crystal; case; method; remark; polar displacement at the film center normalized to the bulk value (along the bulk polar direction) [%]; magnitude of the in-plane cation–anion polar displacement at the film center [Å]; cation off-centering with respect to the anion sublattice in the middle of the film, toward the positive face [Å]
unsupported (111) nanosheet comprising 5 cationic layers of orthorhombic Pca21-HfO2; polar c axis, 1×2 supercell, 1 OH⁻ adsorbed on the positive surface and as many H⁺ on the negative surface per 90 Å² cell; r2SCAN+rVV10; not checked against measurements; 90; 0.227; 0.125